Calculated properties

SiGe (P-4m2), +1.5% equibiaxial strain in (100), other strain components zero
functional: r2SCAN
calculated smallest valence-to-conduction band gap at the same k-point: 0.658 eV